First-principles data

crystal, symmetry, case, method, remark, result
CoCu, Pmmn, -, RPBE, -, density of electronic states g(E) within roughly 0.2 eV on either side of the Fermi level 0.867 states/eV per atom; spin polarization ratio near the Fermi energy -60.26 %; largest atomic spin magnetic moment 1.554 Bohr magnetons
Au₂NiSn, "C2/m, no. 12", pressurized to 0.5 GPa, PW91, -, density of electronic states g(E) within roughly 0.2 eV on either side of the Fermi level 0.622 states/eV per atom; average electron speed at the Fermi level 5.272 10⁵ m/s
ordered Zr₀.₄Ti₀.₆N, "C2/m, no. 12", +1.5% (001) biaxial strain, PBE, -, density of electronic states g(E) within roughly 0.2 eV on either side of the Fermi level 0.435 states/eV per atom; E(ε) − E(0) 7.331 meV atom⁻¹; avg. in-plane stress (+ = tension) 7.263 GPa
Ag₂Co₅Cu, "P3m1, no. 156", -2.25% (0001) biaxial strain, PBEsol, -, density of electronic states g(E) within roughly 0.2 eV on either side of the Fermi level 0.794 states/eV per atom; spin polarization ratio near the Fermi energy -59.67 %; largest atomic spin magnetic moment 1.629 Bohr magnetons; E(ε) − E(0) 17.03 meV atom⁻¹; avg. in-plane stress (+ = tension) -10.42 GPa
Ba2ZrTe4, I4/mmm, -0.8% biaxial strain in the (001) plane, PBEsol, doubtful, density of electronic states g(E) within roughly 0.2 eV on either side of the Fermi level 0.108 states/eV per atom
ordered In₀.₇₅Al₀.₂₅Sb₀.₇₅As₀.₂₅, "Pmmm, no. 47", "ε_[100] = +0.8%, uniaxial", PBEsol, -, density of electronic states g(E) within roughly 0.2 eV on either side of the Fermi level 0.534 states/eV per atom
AlCuNb₂, "Pmmm, no. 47", +0.5% (001) biaxial strain, LAK, -, density of electronic states g(E) within roughly 0.2 eV on either side of the Fermi level 0.563 states/eV per atom
CoAuCuIn, F-43m, -1.2% biaxial strain in the (110) plane, LDA, -, density of electronic states g(E) within roughly 0.2 eV on either side of the Fermi level 0.663 states/eV per atom; average electron speed at the Fermi level 4.609 10⁵ m/s; spin polarization ratio near the Fermi energy -17.41 %; largest atomic spin magnetic moment 0.369 Bohr magnetons; E(ε) − E(0) 4.268 meV atom⁻¹
C15b Ni₅Zr, -, +2.4% (111) biaxial strain, PW91, -, density of electronic states g(E) within roughly 0.2 eV on either side of the Fermi level 1.190 states/eV per atom; spin polarization ratio near the Fermi energy -25.16 %; largest atomic spin magnetic moment 0.293 Bohr magnetons
CoPt₂RuSi₄, "Pm, no. 6", pressurized to 6 GPa, SCAN, -, density of electronic states g(E) within roughly 0.2 eV on either side of the Fermi level 0.180 states/eV per atom; spin polarization ratio near the Fermi energy 25.31 %; largest atomic spin magnetic moment 0.240 Bohr magnetons
Si₄TaTi₃, "Pmmm, no. 47", -, PBE, -, density of electronic states g(E) within roughly 0.2 eV on either side of the Fermi level 0.575 states/eV per atom
MnO₃Ru, "R3c, no. 161", "+2% (0001) biaxial strain, out-of-plane dimension fixed", PBE, -, density of electronic states g(E) within roughly 0.2 eV on either side of the Fermi level 0.431 states/eV per atom; spin polarization ratio near the Fermi energy 97.96 %; largest atomic spin magnetic moment 3.196 Bohr magnetons; avg. in-plane stress (+ = tension) 6.805 GPa
AsBi₂In₂Lu, "P6̄m2, no. 187", -, LDA, -, density of electronic states g(E) within roughly 0.2 eV on either side of the Fermi level 0.061 states/eV per atom
NbS₄W, -, "two-dimensional structure, +1% in-plane uniaxial strain perpendicular to the shortest lattice vector", PBE, -, density of electronic states g(E) within roughly 0.2 eV on either side of the Fermi level 0.449 states/eV per atom
CuNi, "Pm3̄m, no. 221", -, BLYP, doubtful, density of electronic states g(E) within roughly 0.2 eV on either side of the Fermi level 1.183 states/eV per atom; spin polarization ratio near the Fermi energy -49.61 %
Ge₂Si, "I4/mmm, no. 139", -, PBE, doubtful, density of electronic states g(E) within roughly 0.2 eV on either side of the Fermi level 0.437 states/eV per atom
C₅NbW₄, "I4/mmm, no. 139", -, r2SCAN, -, density of electronic states g(E) within roughly 0.2 eV on either side of the Fermi level 0.452 states/eV per atom
HfMoN₂, "P6̄m2, no. 187", -, LDA, -, density of electronic states g(E) within roughly 0.2 eV on either side of the Fermi level 0.609 states/eV per atom; average electron speed at the Fermi level 3.011 10⁵ m/s
MoN₂Zr, "P6̄m2, no. 187", -, r2SCAN, -, density of electronic states g(E) within roughly 0.2 eV on either side of the Fermi level 0.350 states/eV per atom; average electron speed at the Fermi level 2.546 10⁵ m/s
MnFeNi, Imm2, +2.4% biaxial strain in the (001) plane, TPSS, "doubtful: the average over energy may be far from the value at the Fermi level itself, and can even change the other way", density of electronic states g(E) within roughly 0.2 eV on either side of the Fermi level 1.485 states/eV per atom
PRu₂, "P6̄2m, no. 189", -, PBEsol, -, density of electronic states g(E) within roughly 0.2 eV on either side of the Fermi level 0.925 states/eV per atom
Au₂BiIn₂, "P3m1, no. 156", -, LDA (VWN), -, density of electronic states g(E) within roughly 0.2 eV on either side of the Fermi level 0.420 states/eV per atom
NiCu5, C2/m, "-2.25% biaxial strain in the (001) plane, other dimensions held", PBEsol, -, density of electronic states g(E) within roughly 0.2 eV on either side of the Fermi level 0.399 states/eV per atom; E(ε) − E(0) 16.87 meV atom⁻¹; avg. in-plane stress (+ = tension) -11.00 GPa
FeMnNi₆, "P4/mmm, no. 123", constrained to the MnFePd₆ lattice, PBEsol, -, density of electronic states g(E) within roughly 0.2 eV on either side of the Fermi level 0.915 states/eV per atom; spin polarization ratio near the Fermi energy -54.68 %; largest atomic spin magnetic moment 3.772 Bohr magnetons